Within r2SCAN shifted to the HSE06 gap, In2O5P (P-1, triclinic) is found to have a RI (long-wavelength limit) of 1.95, an optical permittivity ε_opt of 3.80, a real refractive index (589 nm) of 2.02, a Δn(λ → ∞) of 0.190, a Δn(589 nm) of 0.271 and an Abbe number (νd) of 17.

Within r²SCAN, NaAlSe2 (C2/c) is found to have an electron effective mass of 0.25 m_e.

Within r²SCAN, GaVTi2C (P4/mmm, tetragonal) is found to have a reflectance at a wavelength of 450 nm of 55 %, a reflectance at a wavelength of 550 nm of 49 %, a reflectance at a wavelength of 633 nm of 48 % and a reflectance at a wavelength of 650 nm of 49 %.

Within r2SCAN shifted to the HSE06 gap, Li5BS4 (Pmmn, orthorhombic) is found to have a lowest photon energy with direct absorption coefficient α_dir ≥ 1 μm⁻¹ of 4.67 eV, a calculated absorption onset relative to the band gap of 0.37 eV, a lowest photon energy with direct absorption coefficient α_dir ≥ 10 μm⁻¹ of 5.18 eV, a direct optical absorption coefficient α at λ = 589 nm of 0.00 per μm and an ideal solar conversion efficiency of a 0.5 micron thick PV cell without phonon-assisted absorption of 0.0 %.